With r²SCAN, we obtain for an O atom (bonded to 1 In, 1 Ga and 1 Zn at 1.83 to 2.05 Å) in melt-quenched amorphous InGaZnO4 (quench rate 3 K/ps) (defect-free, quenched sample 3) (remark: such values missed their lab check; a learned potential made the glass) a quadrupole coupling C_Q of ¹⁷O of 5.91 MHz and a field-gradient asymmetry η of 0.34.

With r²SCAN, we obtain for an O atom (bonded to 1 In, 1 Ga and 2 Zn; 2.94 Å from the defect) at an O vacancy holding two H (charge +2; as one H on metal and a hydroxyl; the missing O was bonded to 3 In; nearest metals In at 2.0 Å, In at 2.2 Å, In at 2.2 Å, Ga at 3.0 Å and Zn at 3.1 Å) in amorphous indium gallium zinc oxide with an atomic ratio of In:Ga:Zn = 4:2:3 (remark: such values missed their lab check; a learned potential made the glass) a quadrupole coupling C_Q of ¹⁷O of 3.15 MHz and a field-gradient asymmetry η of 0.39.

Calculations on an O atom (bonded to 3 In and 1 Zn; 3.81 Å from the defect) at interstitial H (charge -1; as a hydroxyl; nearest metals In at 2.4 Å, In at 2.5 Å, In at 2.6 Å, In at 2.9 Å and In at 3.1 Å) in amorphous indium gallium zinc oxide with an atomic ratio of In:Ga:Zn = 10:1:1 with r²SCAN (remark: such values missed their lab check; a learned potential made the glass; it may ionize in a larger cell; metals trap two of the electrons, and in HSE06 such forms are almost never as stable as charge +1) yield a quadrupole coupling C_Q of ¹⁷O of 1.33 MHz and a field-gradient asymmetry η of 0.66.

With HSE06 on r2SCAN geometries, we obtain for an O atom (of a hydroxyl; neighbours In at 2.18 Å (which has 5 O), In at 2.28 Å (6 O), In at 2.38 Å (5 O); H at 0.977 Å; 0.98 Å from the defect) at interstitial H (charge +1; as a hydroxyl; nearest metals In at 2.6 Å, Ga at 2.6 Å, In at 2.7 Å, Ga at 2.8 Å and In at 2.8 Å) in amorphous In-Ga-Zn oxide (In:Ga:Zn = 2:1:1) (remark: such values missed their lab check; a learned potential made the glass) a quadrupole coupling C_Q of ¹⁷O of -5.73 MHz and a field-gradient asymmetry η of 0.50.